Calculated properties

transition-state theory with Eckart tunneling on ωB97M-V//ωB97X-D3(BJ) gives the gas-phase reaction MoO2Br2 + cyclo[NHSiH2NHSiH2] → MoO(cyclo[NSiH2NHSiH2])(OH)Br2 (second reactant: a molecular model of a silazane ring of two Si; surface modeled: silicon nitride) (remark: not checked against measurements; a structure keeps a stray imaginary mode) a log10 of the rate constant in cm³ molecule⁻¹ s⁻¹ (100 °C, high-pressure limit) of -29.2, a log10 of the rate constant in cm³ molecule⁻¹ s⁻¹ (200 °C, high-pressure limit) of -26.4, a log10 of the rate constant in cm³ molecule⁻¹ s⁻¹ (300 °C, high-pressure limit) of -24.5 and a log10 of the rate constant in cm³ molecule⁻¹ s⁻¹ (400 °C, high-pressure limit) of -23.1.

rev-vdW-DF2 predicts that SiO2(101)-supported Cu_6 (α-cristobalite phase, 2.4 –OSiMe3 and 2.4 –OH per nm² of surface) (lowest form found, unreacted with the surface) (remark: the same calculation in r2SCAN+rVV10 missed its lab check; may include a change of the surface itself; an atom lies within the surface) has an energy per atom relative to the bulk metal of 1.51 eV, a binding energy per atom against free atoms (positive if bound) of 2.09 eV, an energy to split into adsorbed clusters of 4 and 2 atoms of 1.60 eV and an energy to split into adsorbed clusters of 3 and 3 atoms of 2.75 eV.

ωB97M-V//r²SCAN+rVV10 gives N2O adsorbed on hydroxylated hexagonal La2O3(0001), with 10.0 OH per nm² (coverage 0.83 per nm², intact) (remark: not checked against measurements; one of several forms of this termination; the surface is metastable, as it has a lower form) an adsorption energy (negative if bound) of -0.33 eV.

B3LYP-D4/C-PCM gives the intermediate in the aqueous cleavage of the Si-Cl bond of SiH2(SiH3)-Cl (a cluster model of silicon after a halogen's etch) by acid hydrolysis with H3O⁺ (3 further explicit waters, etchant at 1 mol/L, associative path; at this point: adduct) a Si-Cl distance (bond to the leaving group) of 2.214 Å, a Si-O distance (new bond) of 2.288 Å and an angle between the new bond and the bond to the leaving group of 175 degrees.

ωB97M-V/SMD//B3LYP-D4 with 12 explicit outer waters gives the aqueous equilibrium [LaF4(H2O)3]⁻ + F⁻ ⇌ [LaF5(H2O)]²⁻ + 2 H2O (remark: this method missed its lab check; the method's mean absolute error on like measurements is 1.8 log units) a log10 of the binding constant at 25 °C of -5.0 and a standard Gibbs energy of reaction at 25 °C of 28.3 kJ/mol.

r²SCAN gives C on O's site next to C on O's site in HfO2 [Pca21] (in its lowest form at each charge) (remark: not checked against measurements) a relaxation volume (charge 0) of 6.7 Å³, a slope of the formation energy with tensile biaxial strain in the (001) plane (charge 0) of -354 meV/% and a slope of the formation energy with tensile strain under uniaxial stress along [100] (charge 0) of -138 meV/%.

r²SCAN predicts that a pair made of a substitutional C impurity and a substitutional Pt impurity (C_Si–Pt_Si) in Si-I (charge -1, Cs but nearly C3v symmetry, local vibrational mode: the 2nd highest of 2) has a harmonic wavenumber of 666 cm-1, a harmonic wavenumber (64-site cell, one k-point) of 669 cm-1 and a harmonic wavenumber (¹³C in place of ¹²C at the defect's C) of 645 cm-1.

RPBE gives the Σ3 (55-4)/(-1-18)[1-10] asymmetric tilt grain boundary in bcc W (remark: the same calculation in r2SCAN missed its lab check) a grain boundary energy of 1.353 J/m².

PBE0-D3(BJ) on r²SCAN+rVV10 geometries predicts that the reaction Si-C + HF → Si-F + H-C of one molecule with one Si-C bond in amorphous SiOCN (hydrogen content 11 at.%, cell composition Si40O40N18C10H14) (at one 1.84 Å bond picked as typical, with the attacked Si bonded to 1 O and 3 C, and the leaving C to 2 H and 2 Si at angles of 105°, 109° and 114° to the bond) (remark: not checked against measurements; the glass is a bond-switching model) has an energy of the molecule beside the bond before it reacts (relative to the free gas and the empty glass) of 0.64 eV.

HSE06 (relaxed in HSE06) + transition-state theory with r²SCAN prefactors gives V_O in low-density a-InGaZnO4 (4.75 g/cm³) (168-atom sample no. 1) (remark: a learned potential made the glass; not checked against measurements) an activation energy of the defect's diffusivity (charge +2, 100 to 400 °C) of 1.58 eV and a log10 of the diffusivity's Arrhenius prefactor in cm²/s (charge +2, 100 to 400 °C) of -1.3.

GGA-PBEsol predicts that Ta_6 on β-Mo2N-structured tetragonal W2N(001), bare surface (unreacted with the surface) (remark: the same calculation in r2SCAN+rVV10 missed its lab check; a larger cell may hold a lower, longer shape; rests on an intact structure that is metastable against reacting with the surface; the surface is metastable, as it has a lower form) has an energy of the heaped or upright form less the flat-lying form of 0.60 eV.

HSE gives Sr2PbGe2 [Cmmm, No. 65] (r2SCAN structure, axes a < c < b) a ballistic conductance per area (across the (001) plane) of 0.282 ×10¹⁵ S/m², a ballistic conductance per area (across the (100) plane) of 0.316 ×10¹⁵ S/m², a ballistic conductance per area (across the (010) plane) of 0.252 ×10¹⁵ S/m², a ballistic conductance per area (across the (110) plane) of 0.325 ×10¹⁵ S/m², a ballistic conductance per area (across the (101) plane) of 0.345 ×10¹⁵ S/m² and a ballistic conductance per area (across the (011) plane) of 0.295 ×10¹⁵ S/m².

r²SCAN ΔSCF on r²SCAN+rVV10 geometries gives a Hf atom (in Cl2H2HfN; bonded to N and 2 Cl, and to 4 N of the surface) of the adsorbed product of the step N-HfCl3* + NH3 → N-HfCl2(NH2)* + HCl (earlier: HfCl4 binds at N-H and loses Cl as HCl) on β-Si3N4(0001) with 6.0 NH2 and 6.0 NH per nm² (coverage 0.67 per nm²) (remark: not checked against measurements; the product may have lower forms; less sure for a transition metal in a compound) a core-level Hf 4f7/2 binding-energy shift (relative to Hf bonded to 4 Cl in gaseous HfCl4) of -4.35 eV, an initial-state part of the Hf 4f7/2 shift (relative to Hf bonded to 4 Cl in gaseous HfCl4) of -3.03 eV and a final-state (screening) part of the Hf 4f7/2 shift (relative to Hf bonded to 4 Cl in gaseous HfCl4) of -1.32 eV.

rev-vdW-DF2 gives imidazole adsorbed on bare Ru(0001) (coverage 0.99 per nm², intact) a shortest bond from adsorbate C to surface Ru of 2.17 Å.

r²SCAN+rVV10 gives the reaction Si-O + HF → Si-F + H-O of one molecule with one Si-O bond in borophosphosilicate glass with three B and two P to 14 Si (modelled as Si28B6P4O75) (mean over 3 typical bonds) (remark: this method missed its lab check on reaction energies; the glass is a bond-switching model) a reaction energy (from the free gas and the empty glass, negative if favourable) of -0.09 eV.

ωB97M-V//ωB97X-D3(BJ) predicts that the gas-phase dissociative electron attachment e⁻ + toluene → C7H7 (SMILES Cc1[c]cccc1) + H⁻ (remark: not checked against measurements) has a thermochemical threshold energy at 0 K of 4.06 eV.

rev-vdW-DF2//r²SCAN+rVV10 gives the ligand transfer F* + HCl → Cl* + HF, which hands Cl to a top Al atom (originally bonded to 3 O and 3 F) on surface-fluorinated α-Al2O3(0001), 15.3 F nm⁻² (1.37 nm² cell) (remark: not checked against measurements) an adsorption energy before reaction (negative if bound) of -0.12 eV, a reaction energy (from the separated reactants to the separated products) of 1.10 eV, a reaction energy (from the separated reactants to the adsorbed products, before desorption) of 1.00 eV and a desorption energy of the gaseous product of 0.10 eV.

rev-vdW-DF2//r²SCAN+rVV10 gives the reaction OH(surface) + 1/2 F2(g) → F(surface) + 1/2 O2(g) + 1/2 H2(g) on hydroxylated monoclinic ZrO2(-111) with a bridging OH coverage of 4.5 per nm², in which 3.0 OH per nm² have been replaced by F (1.33 nm² cell) (remark: not checked against measurements) a mean reaction energy (from zero up to this coverage) of -0.77 eV.

GGA-PBEsol predicts that a single Mo adatom on Mo(110) with Cr in a quarter of its top layer (remark: the same calculation in r2SCAN+rVV10 missed its lab check on metal adatoms; the added element's arrangement is assumed) has an adsorption energy from the free atom (negative if bound) of -6.279 eV.

LAK predicts that an O vacancy in an W(110)–m-HfO2(010)–W(110) sandwich containing 5.6 surplus O atoms per nm² (4.6 Å from the electrode's outer plane at interface 2, in the monoclinic HfO2, at a site bonded to 3 Hf, 9.4×10¹³ per cm²) (remark: one site in one model) has a charge state at the electrode's Fermi level of 1 e and a number of Bader electrons that the electrode gains from the defect of 0.43.

GGA-PBEsol gives polar orthorhombic (Pca21) Hf0.5Zr0.5O2 with Y on 12.5% of the cation sites and Nb on 12.5% of the cation sites (stress-free, one quasi-random Hf12Zr12Y4Nb4O64 cell, uniform polarization reversal with the polar and spacer layers swapping roles) (remark: not checked against measurements) an energy of the reversed state relative to the start, with the dopants left in place of -6.5 meV per formula unit and a spontaneous polarization (half the charge switched along c) of 53.1 μC/cm².

r²SCAN+rVV10 predicts that SiH4 on a Ge(100)-(2×1) slab whose dimer atoms each carry one Cl (coverage 0.78 per nm², intact) has a deformation energy of the surface of 0.00 eV, a deformation energy of the adsorbate of 0.00 eV, an interaction energy of the deformed adsorbate and surface of -0.13 eV, a nonlocal dispersion term of the adsorption energy of -0.09 eV, a zero-point energy change on adsorption of 0.02 eV and a highest harmonic wavenumber of the adsorbate of 2246 cm-1.

HSE06 + Boltzmann transport with a constant mean free path predicts that T2-phase Ta5GeB2 (r2SCAN structure) (remark: not checked against measurements) has a transverse orbital magnetoresistance Δρ/ρ (averaged over three axes, with field times mean free path at 100 T nm) of 2.1 %, a transverse orbital magnetoresistance Δρ/ρ (averaged over three axes, with field times mean free path at 1000 T nm) of 58 %, a longitudinal orbital magnetoresistance Δρ/ρ (averaged over three axes, with field times mean free path at 100 T nm) of 0.67 % and a longitudinal orbital magnetoresistance Δρ/ρ (averaged over three axes, with field times mean free path at 1000 T nm) of 9.9 %.

HISS + transition-state theory with a kT/h prefactor predicts that V_O near the a-Al2O3/a-InGaZn4O7 interface (0.2 Å into the amorphous InGaZn4O7 from interface 2, total charge +1, reaction: H in the O vacancy → the vacancy + H on a nearby anion) (remark: one path at one site in one model; may include a change elsewhere in the stack; not checked against measurements) has a log10 of the zero-point-corrected forward rate per second (at 125 °C) of -9.2 and a log10 of the zero-point-corrected forward rate per second (at 400 °C) of 0.0.